Calculated properties

Compound; Case; Functional; Remark; Solution energy relative to bulk Mg [eV]; Solution energy referenced to the isolated Mg atom [eV]
extra magnesium atom in amorphous SiO2 with an OH content of one group per six Si atoms; charge 0, mean over cells' lowest sites; r2SCAN; "not checked against measurements; the glass is a bond-switching model"; -0.80; -2.51